DFT results

Cu₃SbTe₄ in Fmm2, ordered variant in I4̄2m / DFT-r2SCAN / density of states within about 0.4 eV of the Fermi energy: 0.357 states/eV per atom
W₂MnPtNi₂ in P4mm, -1.6% (100) biaxial strain / DFT-PBEsol / density of states within about 0.4 eV of the Fermi energy: 0.909 states/eV per atom / highest spin moment of any atom: 2.544 μB / elastic strain energy: 10.33 meV per atom / avg. in-plane stress (+ = tension): -7.902 GPa
Sr₃Ta₂ZrO₉ in P3̄m1 / DFT-PBEsol / density of states within about 0.4 eV of the Fermi energy: 0.203 states/eV per atom / polycrystalline shear modulus in the Voigt-Reuss-Hill approximation: 81.99 GPa / VRH-averaged elastic modulus E: 214.4 GPa / stiffness matrix element C11: 289.2 GPa / stiffness matrix element C12: 119.6 GPa / stiffness matrix element C13: 148.1 GPa
Bi2Sn3Sb6 in R3m, at 2 GPa / DFT-HSE06 / density of states within about 0.4 eV of the Fermi energy: 0.316 states/eV per atom
PdTi₇Ge₄ in P3̄m1 / DFT-HSE06 / density of states within about 0.4 eV of the Fermi energy: 0.468 states/eV per atom
La₃Rh₂ZnGa₂ in Ima2 / DFT-PBEsol / density of states within about 0.4 eV of the Fermi energy: 0.765 states/eV per atom / total energy with respect to the Amm2-ordered phase: -0.269 meV per atom
HfW₄Se₁₀ in P3̄m1 / r²SCAN+rVV10 / density of states within about 0.4 eV of the Fermi energy: 0.414 states/eV per atom
MoZrSeTe3 in P3m1, +2.25% shear strain between [11-20] and [0001] / OFR2 / density of states within about 0.4 eV of the Fermi energy: 0.315 states/eV per atom